DFT results

| Crystal | Space group | System | Method | Remark | Result |
|---|---|---|---|---|---|
| an extra Mo atom in amorphous SiO2 of ordinary density, built by bond switching | - | charge +2, Fermi level at mid-gap, mean over cells' lowest sites | r2SCAN+rVV10 on r2SCAN geometries | not checked against measurements; the glass is a bond-switching model | solution energy (against bulk Mo) 4.91 eV; solution energy (against a free Mo atom) -1.07 eV |
| an extra Co atom in amorphous TeO2 | - | charge +1, Fermi level at mid-gap, mean over cells' lowest sites | DD-PBE0 on r2SCAN geometries | not checked against measurements; a learned potential made the glass; charge or spin leaves the guest in some cells | solution energy (against a free Co atom) -4.10 eV |
| Mo2C | Pbcn | S in an interstitial position, lowest-energy site, S referenced to gas-phase S2 | PBEsol on rescaled r2SCAN geometries | not checked against measurements; the lowest interstitial has a host atom off its site, which may take a high barrier to reach; in the undisturbed crystal it would dissolve less, bind to vacancies more strongly and perhaps move faster | solution energy (without zero-point energy) 1.99 eV; solution energy (with zero-point energy from r2SCAN) 2.04 eV |
| RuSi | Pm-3m | Li in an interstitial position | r²SCAN | not checked against measurements; it pushes an atom of Si off its site | solution energy (against bulk Li) 5.13 eV |
| RhSi | Pnma | interstitial P, most stable site, P takes a site of Si and pushes that atom out, P next to 6 Rh and 2 Si, host Si displaced off the lattice sites, P taken from PH3 with release of H2 | r²SCAN | not checked against measurements; the lowest interstitial has a host atom off its site, which may take a high barrier to reach; in the undisturbed crystal it would dissolve less, bind to vacancies more strongly and perhaps move faster | solution energy (without zero-point energy) 2.52 eV; solution energy (with zero-point energy) 2.34 eV |
| Ta4N5 | I4/m | Na in an interstitial position | r²SCAN | not checked against measurements | solution energy (against bulk Na) 0.44 eV |
| an extra Ti atom in amorphous SiOₓ with x = 1.5 | - | charge 0, mean over cells' lowest sites | r2SCAN+rVV10 on r2SCAN geometries | not checked against measurements; the glass is a bond-switching model; the glass settled further in some cells | solution energy (against bulk Ti) 1.60 eV; solution energy (against a free Ti atom) -3.28 eV |
| amorphous Ga2O3 | - | one Kr atom, at one cell's lowest site, centred 0.7 Å from the nearest atom of the undisturbed glass, closest contact Kr to O 2.74 Å | rev-vdW-DF2 on r2SCAN+rVV10 geometries | not checked against measurements; a learned potential made the glass; bonds of the glass change | solution energy (from the free gas, negative if bound) 1.92 eV |